Calculated properties

θ-MnN [I4/mmm], magnesium replacing manganese (Mg_Mn), on 1 of 16 sublattice sites by PET-OMat-S (machine-learned potential) → substitutional energy -1.23 eV
YSc2Ni3 [P4/mmm], (110) surface, 4.5 Å film by HSE12s → DOS near EF (about ±0.2 eV) 0.649 states/eV per atom
Ca2Au3Bi [P6/mmm], Mg substituting for Ca (next to 8 Au, 4 Bi and 2 Ca), 8.33% Mg by mBEEF (remark: doubtful) → DOS near EF (about ±0.4 eV) 0.310 states/eV per atom
Pd₅Ge [C2/m], silver replacing palladium (Ag_Pd) (next to 2 Ge and 9 Pd), on 1 of 30 sublattice sites by DFT-PBEsol → substitutional energy 0.44 eV
MgCa₂O₃(001) surface [Immm], 19.5 Å thick film by HSEsol (remark: doubtful: it includes the strain energy of another functional's geometry) → surface energy σ 1.61 J/m2
AuAgIn [P4/nmm], (100) surface, 8.9 Å film by DFT-r2SCAN → surface energy σ 0.77 J/m2
FeB₂(101̄0) surface [P6₃/mmc], 4.8 Å thick film by optPBE-vdW (remark: doubtful: it includes the strain energy of another functional's geometry) → surface energy σ 2.52 J/m2
InTi₅, (010) slab, approx. thickness 12 Å, Nb instead of the outermost Ti by DFT-HSE06 → DOS near EF (about ±0.2 eV) 1.021 states/eV per atom
PbIn₂HgICl₃ [Cm] by DFT-r2SCAN → D_calc 5.629 g/cm3, avg. NN distance rNN 3.038 Å, lattice parameter a 13.12 Å, b-axis lattice constant 4.397 Å, c 9.591 Å, cell angle beta (conventional cell) 111.8 deg
Hf₂ScSi₂ [P4/mbm], arsenic replacing silicon (As_Si), on 1 of 12 sublattice sites by DFT-HSE06 → DOS near EF (about ±0.4 eV) 0.588 states/eV per atom
Co₄Fe(0001) surface [R3̄m], 8.0 Å thick film by DFT-r2SCAN → DOS near EF (about ±0.2 eV) 0.727 states/eV per atom, spin polarization near the Fermi level -60.13 %, maximum site-projected spin moment 2.882 Bohr magnetons
ScLaC(010) surface [Pmmn], 18.3 Å thick film by r2SCAN+SOC (remark: doubtful: it includes the strain energy of another functional's geometry) → surface energy σ 0.91 J/m2
In₂Ni₃Co₃ [Fmmm] by DFT-r2SCAN (remark: doubtful: it includes the strain energy of another functional's geometry) → E_form 0.11 eV atom⁻¹
ordered InP₀.₃₇₅Sb₀.₆₂₅ [Cm] by N12 → computed electronic band gap 0.00 eV
BaSiTe3 [P-1], (100) surface, 5.6 Å film by DFT-HSE06 (remark: doubtful: it includes the strain energy of another functional's geometry) → surface energy σ 0.07 J/m2
Hg₃BeTeS₃ [R3m] by SevenNet-0 (machine-learned potential) → E_form -0.26 eV atom⁻¹